Computed values

Task: estimate the r2SCAN's bands fitted to HSE06's (with spin-orbit coupling) result for AcN (No. 186).
Answer: input bandgap (HSE06+SOC) 0.81 eV

Q: What does Boltzmann equation in r2SCAN+U give for CuCdMn2O6 (No. 12) (temperature: 300) (remark: without scattering by spins)?
A: The average lattice thermal conductivity at room temperature (r2SCAN+U) is 8.77 W/m-K, the smallest principal value of the lattice thermal conductivity tensor at room temperature from the Boltzmann transport equation with r²SCAN+U is 5.91 W/m-K and the lattice thermal conductivity anisotropy κ_max/κ_min at room temperature (r2SCAN+U, BTE) is 1.75.